First-principles data

formula	space group	functional	magnetization M [μB per atom]
IClF2	No. 62	r²SCAN+D4	0.00